| Formula | Symmetry | Method | m(Np) [Bohr magnetons] | m(Am) [Bohr magnetons] |
|---|---|---|---|---|
| AmNpO5 | C2/c, #15 | r²SCAN | -0.95 | 4.58 |